DFT results

Within DFT-HSE06, interstitial H in a stack of amorphous Al2O3 between TiN(001) electrodes with 5.2 more O per nm² (8.4 Å from the electrode's outer plane at interface 1, in the amorphous Al2O3, 8.6×10¹³ per cm²) (remark: one site in one model) is found to have a charge state at the electrode's Fermi level of 1 e, a number of Bader electrons that the electrode gains from the defect of 0.38, a length of the H atom's shortest bond, to O of 0.980 Å and a Bader charge of the H atom of 0.63 e. single missing O atom in a stack of amorphous ZrO2 between two TiN(001) electrodes with 5.2 further O atoms per nm² (in the a-ZrO2 dielectric, 7.8 Å from the terminating plane of the electrode at interface 1, first shell of 3 Zr, density per area 8.6×10¹³ cm⁻²) was studied in DFT-HSE06 (remark: one site in one model; the defect moves or rebonds away from this site; includes another atom's leaving its site), where its charge state at the electrode's Fermi level equals 2 e, its number of Bader electrons that the electrode gains from the defect equals 0.67 and its shortest distance across the vacancy, Zr-Zr equals 3.19 Å. Within DFT-r2SCAN, La-for-Hf substitution in the TiN(001)/a-HfO2/TiN(001) stack (in the a-HfO2 dielectric, 8.5 Å from the terminating plane of the electrode at interface 2, first shell of 6 O, density per area 8.6×10¹³ cm⁻²) (remark: one site in one model) is found to have a charge state at the electrode's Fermi level of -1 e, a number of Bader electrons that the electrode gains from the defect of -0.42, a Bader charge of the La atom of 2.18 e and a length of the La atom's shortest bond, to O of 2.26 Å. an O vacancy in an a-Ta2O5 stack contacted on both sides by TiN(001) electrodes (in the a-Ta2O5 dielectric, 9.0 Å from the terminating plane of the electrode at interface 1, first shell of 3 Ta, density per area 8.6×10¹³ cm⁻²) was studied in DFT-HSE06 (remark: one site in one model; only metastable here), where its charge state at the electrode's Fermi level equals 0.00 e, its number of Bader electrons that the electrode gains from the defect equals -0.02 and its shortest distance across the vacancy, Ta-Ta equals 3.54 Å. interstitial O in an amorphous Al2O3 stack with W(110) electrodes on both sides and 6.2 extra O per nm² (8.6 Å from the outermost electrode plane at interface 1, in a-Al2O3, 8.8×10¹³ cm⁻²) was studied in DFT-r2SCAN (remark: one site in one model), where its charge state at the electrode's Fermi level equals -2 e, its number of Bader electrons that the electrode gains from the defect equals -0.94, its Bader charge of the O atom equals -1.70 e and its length of the O atom's shortest bond, to Al equals 1.77 Å. Within DFT-r2SCAN, La on Hf's site in a stack of amorphous HfO2 and amorphous SiO2 between TiN(001) electrodes with 1.7 more O per nm² (11.2 Å from the electrode's outer plane at interface 2 (with the amorphous SiO2) and 0.3 Å from the boundary between the oxides, in the amorphous HfO2, at a site bonded to 6 O, 8.6×10¹³ per cm²) (remark: one site in one model; the charge is unsure) is found to have a charge state at the electrode's Fermi level of -1 e. Within DFT-HSE06, Al on Hf's site in a stack of monoclinic HfO2(010) between W(110) electrodes (within the monoclinic HfO2 layer, d = 10.5 Å from the electrode's outermost plane, interface 1, 7 O neighbours, 9.4×10¹³ cm^-2) (remark: one site in one model) is found to have a charge state at the electrode's Fermi level of -1 e, a number of Bader electrons that the electrode gains from the defect of -0.26, a length of the Al atom's shortest bond, to O of 1.85 Å and a Bader charge of the Al atom of 2.59 e. Within DFT-r2SCAN, an O vacancy in an Mo(110)-electrode stack of (010) m-HfO2 holding 5.6 more O per nm² (within the monoclinic HfO2 layer, d = 6.9 Å from the electrode's outermost plane, interface 2, 4 Hf neighbours, 9.4×10¹³ cm^-2) (remark: one site in one model) is found to have a charge state at the electrode's Fermi level of 0.00 e, a number of Bader electrons that the electrode gains from the defect of 0.00 and a shortest distance across the vacancy, Hf-Hf of 3.36 Å. Within LAK, La in place of Si in the a-SiO2 stack between Ru(0001) electrodes, with an added 1.1 O/nm² (in the a-SiO2 dielectric, 9.6 Å from the terminating plane of the electrode at interface 1, first shell of 4 O, density per area 10.5×10¹³ cm⁻²) (remark: one site in one model) is found to have a charge state at the electrode's Fermi level of -1 e, a number of Bader electrons that the electrode gains from the defect of -0.54 and a Bader charge of the La atom of 2.18 e. interstitial H in a stack of orthorhombic Hf0.5Zr0.5O2 between TiN(111) electrodes with 5.6 more O per nm² (8.1 Å from the electrode's outer plane at interface 1, in the orthorhombic Hf0.5Zr0.5O2, 6.3×10¹³ per cm²) was studied in DFT-r2SCAN (remark: one site in one model; the oxide holds a little charge at the Fermi level), where its charge state at the electrode's Fermi level equals -1 e. a V_O in a stack of (010) m-HfO2 between Pt(111) electrodes (within the monoclinic HfO2 layer, d = 9.7 Å from the electrode's outermost plane, interface 1, 3 Hf neighbours, 9.4×10¹³ cm^-2) was studied in LAK (remark: one site in one model; includes a false magnetism of the electrode), where its charge state at the electrode's Fermi level equals 2 e and its number of Bader electrons that the electrode gains from the defect equals 0.85. Within DFT-HSE06, the Cl_O substitutional defect in the Ti3AlC(001)/m-HfO2(001)/Ti3AlC(001) heterostructure (within the monoclinic HfO2 layer, d = 8.8 Å from the electrode's outermost plane, interface 1, 3 Hf neighbours, 7.5×10¹³ cm^-2) (remark: one site in one model; run without spin) is found to have a charge state at the electrode's Fermi level of 1 e, a number of Bader electrons that the electrode gains from the defect of 0.14, a length of the Cl atom's shortest bond, to Hf of 2.42 Å and a Bader charge of the Cl atom of -0.70 e. Within DFT-r2SCAN, interstitial hydrogen in an a-SiO2 stack contacted on both sides by TiN(001) electrodes, with an O excess of 1.7 nm⁻² (8.0 Å from the outermost electrode plane at interface 1, in a-SiO2, 8.6×10¹³ cm⁻²) (remark: one site in one model) is found to have a charge state at the electrode's Fermi level of -1 e, a number of Bader electrons that the electrode gains from the defect of -0.48, a Bader charge of the H atom of -0.71 e and a length of the H atom's shortest bond, to Si of 1.47 Å. Within LAK, interstitial O in a stack of monoclinic HfO2(001) between TaC(001) electrodes (7.9 Å from the electrode's outer plane at interface 1, in the monoclinic HfO2, 7.5×10¹³ per cm²) (remark: one site in one model; the defect moves or rebonds away from this site) is found to have a charge state at the electrode's Fermi level of -2 e, a number of Bader electrons that the electrode gains from the defect of -0.84 and a Bader charge of the O atom of -1.36 e. Within LAK, substitutional N_O in the a-HfO2-based stack between TaN(001) electrodes, O excess 4.8 nm⁻² (in the a-HfO2 dielectric, 9.0 Å from the terminating plane of the electrode at interface 1, first shell of 3 Hf, density per area 8.0×10¹³ cm⁻²) (remark: one site in one model) is found to have a charge state at the electrode's Fermi level of -1 e, a number of Bader electrons that the electrode gains from the defect of -0.45 and a Bader charge of the N atom of -1.75 e. an O vacancy in a stack of amorphous Al2O3 between TaN(001) electrodes with 4.8 more O per nm² (5.9 Å from the electrode's outer plane at interface 1, in the amorphous Al2O3, at a site bonded to 3 Al, 8.0×10¹³ per cm²) was studied in LAK (remark: one site in one model), where its charge state at the electrode's Fermi level equals 0.00 e and its number of Bader electrons that the electrode gains from the defect equals -0.01. an O vacancy in a stack of orthorhombic Hf0.5Zr0.5O2 between W(001) electrodes (6.8 Å from the electrode's outer plane at interface 1, in the orthorhombic Hf0.5Zr0.5O2, at a site bonded to 2 Hf + 1 Zr, 7.5×10¹³ per cm²) was studied in DFT-HSE06 (remark: one site in one model; another charge is nearly as low), where its charge state at the electrode's Fermi level equals 0.00 e, its number of Bader electrons that the electrode gains from the defect equals -0.01 and its shortest distance across the vacancy, Hf-Zr equals 3.52 Å. Within DFT-HSE06, O vacancy in amorphous Al2O3 stack with Mo(110) electrodes (in the a-Al2O3 dielectric, 8.9 Å from the terminating plane of the electrode at interface 1, first shell of 3 Al, density per area 8.9×10¹³ cm⁻²) (remark: one site in one model) is found to have a charge state at the electrode's Fermi level of 0.00 e and a shortest distance across the vacancy, Al-Al of 2.67 Å.